{"formula": "MgMn2Rh2P4", "sg": "P21/c", "xc": "DFT (r2SCAN)", "maximum local magnetic moment [μ_B]": 2.64, "magnetisation μ_0M [T]": 0.00, "magnitude of the spin polarisation of the Fermi-level density of states [%]": 0.00, "magnetic energy difference ΔE = E_other − E_FM (lowest-energy other order) [meV per magnetic atom]": -51}
{"formula": "CdTe", "sg": "Pa-3, cubic", "xc": "r²SCAN+rVV10", "heat of formation [eV per atom]": -0.46, "experiment": "CdTe (zincblende, F-43m): formation enthalpy -100 kJ/mol"}